Calculated properties

DFT (PBEsol) predicts that Co5AlCu in I4mm has a calculated density of 8.412 g/cm3, a mean nearest-neighbour distance of 2.424 Å, a cell length a of 2.562 Å, a c of 23.16 Å and an average nearest-neighbor distance at the 12-coordinate Al site of 2.504 Å.